Simulation summary

Ga5In2As4Sb3 (R3m, No. 160)
functional: r²SCAN
ΔH_f: -0.29 eV/atom

Nb2PtAu (P4/mmm, No. 123)
functional: LDA
cell volume per atom: 16.2 Å3/atom

Ga3PN2 (Cmc21, No. 36), on the lattice of Ga3AsN2
functional: PET-MAD-S 1.6 (machine-learned potential)
lowest q = 0 optical phonon frequency ν_opt (minus sign if imaginary): 109.9 cm-1

α-AuO2F6, at 3 GPa
functional: r²SCAN+D3(BJ)
maximum spin magnetic moment on a single atom: 0.334 μB

K3RbLi2Bi2 (Pm)
functional: r²SCAN
cell volume per atom: 38.5 Å3/atom

Tl4H3F (I4/mmm, No. 139), on the lattice of K4H3F
functional: PBEsol
density of states N(E) averaged over approximately E_F ± 0.2 eV: 0.170 states/eV per atom

MgCuAl (Imma, No. 74), at 15 GPa
functional: HSE06
calculated bandgap: 0.00 eV

SrNi2Ga3 (P6/mmm, No. 191)
functional: HISS
density of states N(E) averaged over approximately E_F ± 0.2 eV: 0.495 states/eV per atom